Simulation summary

aqueous conversion of [Hg(SO4)(OH)(H2O)2]⁻ (distorted seesaw, singlet, ligand bound by 1 sulfuryl O) to [Hg(SO4)(OH)]⁻ (linear, singlet, ligand bound by 1 sulfuryl O), balanced by liquid water; ligand, in any protonation state: sulfate | LC-ωPBE-D3(BJ)/SMD//B3LYP-D4 with no outer waters (remark: not checked against measurements) | standard Gibbs energy change at 25 °C: -15.8 kJ/mol
aqueous conversion of [Zn(CH2N5)(OH)(H2O)3] (trigonal bipyramidal, singlet, ligand bound by 1 ring N) to [Zn(CH2N5)(OH)(H2O)4] (octahedral, singlet, ligand bound by 1 ring N), balanced by liquid water; ligand, in any protonation state: 5-aminotetrazolate | ωB97M-V/SMD//B3LYP-D4 with 12 explicit outer waters and a learned potential's vibrations (remark: not checked against measurements; unsure by about 10 kJ/mol) | standard Gibbs energy change at 25 °C: 6.0 kJ/mol
the aqueous conversion of [Mn(NH3)5(H2O)]³⁺ (octahedral, quintet) to [Mn(NH3)5]³⁺ (square pyramidal, quintet), balanced by liquid water | ωB97M-V/SMD//B3LYP-D4 with no outer waters (remark: not checked against measurements) | standard Gibbs energy change at 25 °C: 26.2 kJ/mol
aqueous conversion of [Sc(NH2O)(H2O)5]²⁺ (distorted pentagonal bipyramidal, singlet, ligand bound by 1 O on N and 1 amine N) to [Sc(NH2O)(H2O)6]²⁺ (dodecahedral, singlet, ligand bound by 1 O on N and 1 amine N), balanced by liquid water; ligand, in any protonation state: hydroxylamine | ωB97M-V/SMD//B3LYP-D4 with no outer waters (remark: not checked against measurements) | standard Gibbs energy change at 25 °C: 10.7 kJ/mol